Computed values

Calculations on CaPdAg4 in F-43m with DFT-HSE06 yield a bulk modulus B0 of 75 GPa. Calculations on KAcSeTe in R3m, rhombohedral with PET-OMat-S (machine-learned potential) yield a bulk modulus B0 of 25 GPa. With LDA+U, we obtain for Cd6TiO8 in Fm-3m, cubic a bulk modulus B0 of 147 GPa. With DFT-PBEsol, we obtain for Cu3PdNi4 in R-3m a bulk modulus B0 of 201 GPa. With DFT-PBEsol, we obtain for Ag6AsPS8 in Pm a bulk modulus B0 of 58 GPa. Calculations on NiAuBi3 in P21/m with MACE-MPA-0 (machine-learned potential) yield a bulk modulus B0 of 47 GPa. Calculations on Fe4ZrSi3 in P4/mmm, tetragonal with HISS yield a bulk modulus B0 of 272 GPa. With DFT-PBEsol, we obtain for CdZn3Se3Te in R3m, rhombohedral a bulk modulus B0 of 57 GPa. With PET-OMat-S (machine-learned potential), we obtain for Y4C2SbAs in P-6m2 a bulk modulus B0 of 85 GPa. With PET-OMAD-S (machine-learned potential), we obtain for Y2ScAg3 in P4/mmm, tetragonal a bulk modulus B0 of 73 GPa. With BLYP, we obtain for NaTl2AlF6 in Fm-3m, cubic a bulk modulus B0 of 41 GPa. Calculations on Ba3O2S in P-3m1, trigonal with DFT-PBEsol yield a bulk modulus B0 of 64 GPa.